First-principles data

Within DFT (r2SCAN), Ta3NbS6 in P6322 is found to have a bulk modulus B of 109 GPa.

Within r2SCAN+rVV10, Lu2O7V2 in C2/m, #12 is found to have a cell volume per atom of 13.7 Å^3/atom.

BiInO8Ta2 in P2/c, #13 was studied in DFT (r2SCAN), where its EST (electron) equals 0.16 eV, its electron polaron level below the CBM equals 0.74 eV and its energy level below the CBM of an electron self-trapped on Ta equals 0.74 eV.

BaBiClO2 in Cmcm, #63 was studied in r2SCAN+rVV10, where its cell volume per atom equals 21.5 Å^3/atom.

BHf4N2 in R-3m, #166 was studied in DFT (PBEsol), where its bulk modulus B equals 200 GPa.

AsCd2Ge2P3 in C2, #5 was studied in hybrid DFT (HSE06), where its calculated smallest direct band-gap energy Eg,dir equals 1.43 eV and its calculated band gap with SOC equals 1.41 eV.

Within r2SCAN+rVV10, CuNdS3Sr in Pnma, #62 (remark: 4f moments left out) is found to have a net magnetic moment μ of 0.00 Bohr magnetons per atom.

Within r2SCAN+rVV10, scheelite-type NaO4Re is found to have a cell volume per atom of 13.3 Å^3/atom.

AsCdP in Pna21, #33 was studied in HSE06 with spin-orbit coupling where it matters, averaged at 300 K, over all directions, where its ⟨mh*⟩ (HSE06) equals 0.76 m0.

Within DFT (r2SCAN), Al16Bi7NbSe32 in I4, #79 is found to have a calculated band gap with SOC of 0.95 eV.

Within DFT (r2SCAN), CuGa2Rh in Cmme, #67 is found to have a theoretical density of 9.46 g/cm^3, a signed distance to the hull of all other phases (positive above) of -17 meV/atom, an E_coh per atom of 4.23 eV per atom and a DOS at the Fermi level of 0.11 per eV per atom.

Co2SiZn(001) surface in P4/mmm, #123 (spin polarisation off) was studied in DFT (PBEsol), where its vacuum work function equals 4.16 eV.

CSi3(101) surface in P-4m2, #115 was studied in DFT (r2SCAN), where its surface energy per unit area equals 0.76 J/m2.

Cu3PdO6 in P2/m was studied in DFT (r2SCAN) (remark: the magnetic order is undecided), where its net magnetic moment μ equals 0.24 Bohr magnetons per atom.

Within the study of a defect (r2SCAN+rVV10, against HSE06's band edges), hydrogen in an interstitial position in Br2NbS2 in C2/m, #12 is found to have an E_form (mid-gap Fermi level, growth conditions favoring the defect) of 1.71 eV.

Within the study of adsorption in HSE06+D4 (starting from r2SCAN's structures), Al3C4Zr2(0001) surface in P63/mmc, #194 is found to have a HSE06-D4 Ead of O of -1.00 eV.

Within DFT (r2SCAN), TbFeSi in P4/nmm is found to have an average energy of a set of vacancies of 1.75 eV.

BaCo2P2 in I4/mmm, #139 was studied in DFT (r2SCAN), where its theoretical density equals 5.90 g/cm^3, its signed distance to the hull of all other phases (positive above) equals -92 meV/atom, its E_coh per atom equals 4.51 eV per atom and its DOS at the Fermi level equals 0.48 per eV per atom.

HfZr2N4 in I-42d was studied in DFT (r2SCAN), where its formation energy from the elements equals -1.76 eV per atom.

NiV2O6 in C2/c was studied in r2SCAN+U, where its bulk modulus B equals 71 GPa.

Mg2Si2As3P in C2 was studied in DFT (r2SCAN), where its hydrogenic donor ionization energy ED equals 43.5 meV, its donor Bohr radius equals 15.5 Å and its ε_static (point-charge screening) equals 10.7.

Within r2SCAN+rVV10, STeTi in P3m1, #156 is found to have a theoretical density of 4.90 g/cm^3, a signed distance to the hull of all other phases (positive above) of 15 meV/atom, an E_coh per atom of 4.69 eV per atom and a DOS at the Fermi level of 0.33 per eV per atom.

Within r2SCANh, O5Sr3Ti in I4/mcm, #140 is found to have a cell volume per atom of 15.1 Å^3/atom.

In experiments on AsIrS (pyrite-type derivative), the density is 10.23 g/cm³ (298 K, X-ray density). irarsite (AsIrS) in P213, #198 was studied in DFT (r2SCAN), where its theoretical density equals 10.13 g/cm^3, its signed distance to the hull of all other phases (positive above) equals 6 meV/atom and its E_coh per atom equals 5.00 eV per atom.

Within DFT (r2SCAN), Hf2Pb in I4/mcm, #140 is found to have a cell volume per atom of 23.0 Å^3/atom.

Ga3NbZr4(101) surface in I4/mcm, #140 was studied in DFT (r2SCAN), where its vacuum work function equals 3.63 eV.

HfRhSi(210) surface in Pnma, #62 was studied in DFT (r2SCAN), where its surface energy per unit area equals 2.12 J/m2.

GeRhTa in Pnma, #62 was studied in DFT (r2SCAN), where its theoretical density equals 12.95 g/cm^3, its signed distance to the hull of all other phases (positive above) equals 27 meV/atom, its E_coh per atom equals 6.35 eV per atom and its DOS at the Fermi level equals 0.17 per eV per atom.

Within DFT (r2SCAN), Cu2BeGeS4 in I-4 is found to have a formation energy from the elements of -0.62 eV per atom.

Measurements on O2Sn (P42/mnm) find a band gap of 3.7 eV (rutile). Within DD-RSH-CAM with spin-orbit coupling, rutile O2Sn in P42/mnm, #136 is found to have a calculated E_gap of 4.14 eV.

A neutral O vacancy in Ti8CO4 in P-4m2 (O-rich) was studied in DFT (r2SCAN), where its E_f equals 5.13 eV.

The (010) surface of Pt2PdSi in Cmcm was studied in DFT (r2SCAN), where its vacuum work function equals 5.07 eV.